Simulation summary

- hydroxylated α-cristobalite SiO2(101) (single silanols, 4.9 OH/nm²), reaction O-B(NMe2)2* + H2O → O-B(NMe2)(OH)* + HNMe2 (co-reactant's ligand exchange; following O-H* + B(NMe2)3 → O-B(NMe2)2* + HNMe2; the grafted B is bonded to one O of the surface), 1.63 nm² supercell: r2SCAN+rVV10 position of the slab's highest filled level on the vacuum scale following the reaction and release of any volatile product -5.95 eV, vacuum-aligned lowest empty level of the slab after reaction and purge of any gaseous product -0.96 eV, μ_after − μ_before for the surface in this step (per cell, outward component, without any gaseous product) 0.06 e Å
- Si(111) with a single hydrogen atom chemisorbed on each first-layer silicon atom, etch step (*Si)GeH2(OH) + HF(g) + H2O(g) → *SiH + GeH2F(OH)(g) + H2O(g) (HF breaking the last Ge-Si back bond, with H2O as the proton's relay), 1.15 nm² surface cell: r2SCAN+rVV10 (remark: its k-points omit Γ, so the gap may be too wide; the reference surface relaxed to a lower form) pre-reaction highest occupied energy level of the slab with respect to vacuum -5.31 eV, energy of the lowest unoccupied state of the initial slab, referenced to vacuum -3.88 eV, highest occupied orbital energy ε_HOMO of the slab relative to E_vac (post-step, any volatile product removed) -5.05 eV, vacuum-aligned lowest unoccupied level of the product slab, free of gaseous products -3.62 eV